Simulation summary

We ran r2SCAN+U on Li2GaMoF8 in Cmmm and found that its electron density of states mass is 0.69 m_e, its effective density of conduction states at 300 K is 1.5e+19 per cm³, its distance to the next conduction band of its spin is 0.93 eV, its distance to the conduction bottom of the other spin is 0.34 eV, its hole mass is 5.5 m_e and its hole density of states mass is 4.7 m_e.
We ran DFT-r2SCAN on ZnF2 in Pa-3 and found that its electron density of states mass is 0.43 m_e, its effective density of conduction states at 300 K is 7e+18 per cm³, its hole mass is 3.6 m_e, its hole density of states mass is 7.1 m_e, its effective density of valence states at 300 K is 4.7e+20 per cm³ and its distance to the next valence band is 0.00 eV.
When the potassium strontium uranium bromide KSrUBr6 in P-31c, no. 163 is calculated with r2SCAN+U, the electron density of states mass is 8.9 m_e, the effective density of conduction states at 300 K is 6.6e+20 per cm³, the distance to the next conduction band of its spin is 0.00 eV, the distance to the conduction bottom of the other spin is 0.40 eV, the hole density of states mass is 33 m_e and the effective density of valence states at 300 K is 4.8e+21 per cm³.
When CaSe2O5 in Pbca is calculated with DFT-r2SCAN, the electron density of states mass is 1.8 m_e, the effective density of conduction states at 300 K is 5.9e+19 per cm³, the distance to the next conduction band is 0.02 eV, the hole mass is 3.5 m_e, the hole density of states mass is 5.5 m_e and the effective density of valence states at 300 K is 3.3e+20 per cm³.
We ran r2SCAN+rVV10 on C7H20Cl3CoN4O5 in Pc, no. 7 and found that its electron density of states mass is 9.0 m_e, its effective density of conduction states at 300 K is 6.8e+20 per cm³, its distance to the next conduction band is 0.00 eV, its hole mass is 9.8 m_e, its hole density of states mass is 14 m_e and its effective density of valence states at 300 K is 1.3e+21 per cm³.
When the gadolinium yttrium bromide GdYBr6 in C2, no. 5 is calculated with r2SCAN+rVV10, the electron density of states mass is 29 m_e, the effective density of conduction states at 300 K is 3.9e+21 per cm³, the distance to the next conduction band of its spin is 0.03 eV, the distance to the conduction bottom of the other spin is 0.54 eV, the hole mass is 1.5 m_e and the hole mass within layers is 3.9 m_e.
We ran DFT-r2SCAN on α-stannous fluoride in C2/c, no. 15 and found that its electron density of states mass is 1.2 m_e, its effective density of conduction states at 300 K is 3.2e+19 per cm³, its distance to the next conduction band is 0.35 eV, its hole mass is 1.2 m_e, its hole density of states mass is 1.5 m_e and its effective density of valence states at 300 K is 4.8e+19 per cm³.
When the strontium plutonium chloride SrPuCl6 in R-3, no. 148 is calculated with r2SCAN+rVV10, the electron density of states mass is 10 m_e, the effective density of conduction states at 300 K is 8.2e+20 per cm³, the distance to the next conduction band of its spin is 0.32 eV, the distance to the conduction bottom of the other spin is 1.04 eV, the hole mass is 5.6 m_e and the hole density of states mass is 3.6 m_e.